Calculated properties

aqueous [Ir(NH3)5(H2O)]⁴⁺, octahedral, doublet / B3LYP-D4/C-PCM with no outer waters / highest harmonic vibrational frequency: 3705 cm-1
[Cd(C4H4O6)(H2O)5]⁰(aq), capped trigonal prismatic, singlet, ligand bound by 1 alcohol OH and 1 carboxyl O, protonated at alcohol O and coordinated alcohol O; ligand, in any protonation state: L-tartrate / B3LYP-D4/C-PCM with no outer waters / highest harmonic vibrational frequency: 3834 cm-1
[Cu(C2O4)(H2O)4]⁰(aq), octahedral, doublet, ligand bound by 2 carboxyl O; ligand, in any protonation state: oxalate / B3LYP-D4/C-PCM with no outer waters / highest harmonic vibrational frequency: 3845 cm-1
aqueous C10H18N2O8²⁺, singlet, protonated at amine N ×2 and carboxyl O ×4; ligand, in any protonation state: ethylenediaminetetraacetate / B3LYP-D4/C-PCM with no outer waters / highest harmonic vibrational frequency: 3685 cm-1
aqueous [Ni(CH5N)(H2O)5]²⁺, octahedral, triplet, ligand bound by 1 amine N; ligand, in any protonation state: methylamine / B3LYP-D4/C-PCM with no outer waters / highest harmonic vibrational frequency: 3830 cm-1
[Hf(O2)(OH)4(H2O)]²⁻(aq), distorted pentagonal bipyramidal, singlet, ligand bound by 2 O; ligand, in any protonation state: peroxide / B3LYP-D4/C-PCM with no outer waters / highest harmonic vibrational frequency: 3831 cm-1
[InF(H2O)5]2+ cation in aqueous media, octahedral, singlet / B3LYP-D4/C-PCM with no outer waters / highest harmonic vibrational frequency: 3794 cm-1
aqueous-phase [Ru(NH3)5(H2O)]3+, octahedral, doublet / B3LYP-D4/C-PCM with no outer waters / highest harmonic vibrational frequency: 3797 cm-1
C2H3O2S⁻ anion in water, singlet, protonated at thiol S; ligand, in any protonation state: thioglycolate / B3LYP-D4/C-PCM with no outer waters / highest harmonic vibrational frequency: 3130 cm-1
aqueous [Au(NH3)3(H2O)]³⁺, square planar, singlet / B3LYP-D4/C-PCM with no outer waters / highest harmonic vibrational frequency: 3710 cm-1
aqueous [MoO3(C2H4NO2)(H2O)]⁻, distorted octahedral, singlet, ligand bound by 1 amine N and 1 carboxyl O; ligand, in any protonation state: glycinate / B3LYP-D4/C-PCM with no outer waters / highest harmonic vibrational frequency: 3835 cm-1
aqueous [CrCl4(OH)(H2O)]²⁻, octahedral, quartet / B3LYP-D4/C-PCM with no outer waters / highest harmonic vibrational frequency: 3777 cm-1
aqueous-phase [Zn(NCS)(H2O)5]+, octahedral, singlet, ligand bound by 1 N; ligand, in any protonation state: thiocyanate / B3LYP-D4/C-PCM with no outer waters / highest harmonic vibrational frequency: 3829 cm-1
[Mo(OH)(H2O)5]2+ cation in aqueous media, octahedral, quartet / B3LYP-D4/C-PCM with no outer waters / highest harmonic vibrational frequency: 3804 cm-1
aqueous [Cu(C2H4NO2)(H2O)4]⁺, octahedral, doublet, ligand bound by 1 amine N and 1 carboxyl O; ligand, in any protonation state: glycinate / B3LYP-D4/C-PCM with no outer waters / highest harmonic vibrational frequency: 3846 cm-1
aqueous [Ge(C2H3O2)(OH)3(H2O)], trigonal bipyramidal, singlet, ligand bound by 1 carboxyl O; ligand, in any protonation state: acetate / B3LYP-D4/C-PCM with no outer waters / highest harmonic vibrational frequency: 3797 cm-1